Computed values

crystal & symmetry & system & method & remark & step dipole moment per period (positive if it lowers the work function) [D] \\
\hline
Mo & Im$\bar{3}$m & surface step with line direction [$\bar{1}$11] on the (211) plane, unreconstructed, one layer high, from the vicinal (312) surface with terraces 6.6 Å wide & RPBE on rescaled PBEsol geometries & such dipoles came out smaller than the few measured ones & -0.058 \\
NiSi$_2$ & - & A-type step on the (111) surface, fluorite structure, unreconstructed, terrace ending in a whole Si-Ni-Si layer, one layer high, from the vicinal (112) surface with terraces 8.8 Å wide, second lowest-energy edge termination in PBEsol at midway chemical potentials, whose least coordinated atom is Si with 5 neighbours, with 1 more Si atom per period than the crystal and its terraces would have & r2SCAN+rVV10 on rescaled PBEsol geometries & rough, as it depends on the slab's thickness; such dipoles came out smaller than the few measured ones & -0.134 \\
Ru & P63/mmc & close-packed steps (A and B in turn) on the (0001) surface, unreconstructed, one layer high, from the vicinal (01-14) surface with terraces 4.7 Å wide, mean of two alternating steps & r2SCAN+rVV10 on rescaled PBEsol geometries & such dipoles came out smaller than the few measured ones & 0.191 \\
CoSi$_2$ & - & A-type step on the (111) surface, fluorite structure, unreconstructed, terrace ending in a whole Si-Co-Si layer, one layer high, from the vicinal (223) surface with terraces 15.2 Å wide, lowest-energy edge termination in PBEsol at midway chemical potentials, whose least coordinated atom is Si with 5 neighbours, with 1 more Si atom per period than the crystal and its terraces would have & LDA on rescaled PBEsol geometries & such dipoles came out smaller than the few measured ones & 0.260 \\
Rh & Fm-3m & B step (close-packed, with a triangular microfacet) on the (111) surface, unreconstructed, one layer high, from the vicinal (775) surface with terraces 14.6 Å wide & r2SCAN+rVV10 on rescaled PBEsol geometries & run without spin, though a magnetic state lies lower; such dipoles came out smaller than the few measured ones & 0.199 \\
RuAl & Pm$\bar{3}$m & step running parallel to [011] on Al-terminated (100) terraces, unreconstructed, one layer high, from the vicinal (3 -1 1) surface with terraces 6.3 Å wide, lowest-energy edge termination in PBEsol at midway chemical potentials, whose least coordinated atom is Al with 6 neighbours, stoichiometric & DFT (PBEsol) & such dipoles came out smaller than the few measured ones & -0.679 \\